Computed values

compound; symmetry; system; theory; remark; result
amorphous In-Ga-Zn oxide (In:Ga:Zn = 2:1:2); -; "O atom (bonded to 2 In and 2 Zn; 3.26 Å from the defect) at an O vacancy holding one H (charge -1; as H on metal; the missing O was bonded to 3 In; nearest metals In at 2.1 Å, In at 2.1 Å, In at 2.2 Å, Ga at 3.3 Å and In at 3.3 Å)"; LAK on r2SCAN geometries; "such values missed their lab check; a learned potential made the glass; metals trap two of the electrons, and in HSE06 such forms are almost never as stable as charge +1"; ¹⁷O C_Q 3.24 MHz
wurtzite AlN with Sb on 8.33% of the cation sites; -; stress-free, one quasi-random Al44Sb4N48 cell; DFT-LDA; the same calculation in r2SCAN+rVV10 missed its lab check; "basal-plane high-frequency permittivity ε∞,11, 3 ∥ c 5.38; ε∞ (E ∥ c) 5.59"
aqueous cleavage of the Ga-N bond of [Ga(OH)3-NH2]⁻ (a cluster model of GaN in an alkali) by H2O2 (keeping its O-O bond); -; 3 added explicit waters, c(etchant) = 1 mol/L, via initial addition of the new group to the metal; ωB97M-V/SMD//B3LYP-D4; "this method missed its lab check; includes the metal's uptake of water; the metal may hold too few waters"; "ΔG of the reactant complex vs. separated reactants (25 °C) -37.2 kJ/mol; G(TS1) − G(separated reactants) for Ga–O formation at 25 °C -6.3 kJ/mol; ΔG(INT) relative to isolated reactants (bond unbroken, new metal-bound group other than H₂O, T = 25 °C) -39.1 kJ/mol; G_rel(TS2) at 25 °C (Ga–N bond rupture, isolated reactants = 0) -24.4 kJ/mol; ΔG of the product complex vs. separated reactants (25 °C) -40.1 kJ/mol"
gaseous [Cd(NEtMe)2]2; -; -; PBE0-D3(BJ); -; "r_min(Cd–N), centre to ligand 2.032 Å; longest center-to-ligand Cd-N distance 2.279 Å; intrinsic atomic orbital charge on the central Cd 1.34 e; q_Bader(Cd), central atom 1.05 e; spacing between the two central atoms 3.210 Å"
few-layer MoSe2 (8 layers, stacked AbA/BcB/CaC/AbA/BcB/CaC/AbA/BcB); -; registry given bottom first, anions in caps; HSE06 on r2SCAN+rVV10 geometries; not checked against measurements; "fraction of the VBM probability density in layer 6 from the bottom 30 %; fraction of the VBM probability density in layer 7 from the bottom 44 %; fraction of the VBM probability density in layer 8 from the bottom 15 %; E_CBM(0.56 Γ→K) − E_vac (top side) -4.170 eV; proportion of the conduction-band-edge state localised in layer 1 from the bottom 22 %; proportion of the conduction-band-edge state localised in layer 2 from the bottom 38 %"
ruthenium metal (Ru); #194; bound vacancy–carbon pair, 5 Ru in the C coordination shell, counting the energy to form the vacancy, C chemical potential set by diamond; PBEsol on rescaled r2SCAN geometries; not checked against measurements; dissolution energy neglecting zero-point vibrations 3.66 eV
a-InGaZnO (In:Ga:Zn = 3:1:2); -; "O atom (bonded to 3 In; 3.51 Å from the defect) at interstitial H (charge -1; as a hydroxyl; nearest metals In at 2.7 Å, In at 2.8 Å, In at 2.8 Å, Ga at 2.9 Å and Zn at 3.3 Å)"; r2SCAN meta-GGA; "such values missed their lab check; a learned potential made the glass; it may ionize in a larger cell; metals trap two of the electrons, and in HSE06 such forms are almost never as stable as charge +1"; "¹⁷O C_Q 6.17 MHz; EFG asymmetry parameter η 0.66"
gas-phase ligand exchange NiCp2 + AlH3 → NiHCp + AlH2Cp; -; -; transition-state theory with Eckart tunneling on r2SCAN-D4//ωB97X-D3(BJ); "not checked against measurements; in ωB97M-V at 300 °C it's limited by the products' separation, so only an upper bound; overstated, as the saddle lies below the reactants"; "log10 of the high-pressure-limit rate constant (cm³ molecule⁻¹ s⁻¹) at 100 °C -19.0; log10 of the high-pressure-limit rate constant (cm³ molecule⁻¹ s⁻¹) at 200 °C -16.3; log10 of the high-pressure-limit rate constant (cm³ molecule⁻¹ s⁻¹) at 300 °C -14.6; log10 of the high-pressure-limit rate constant (cm³ molecule⁻¹ s⁻¹) at 400 °C -13.4"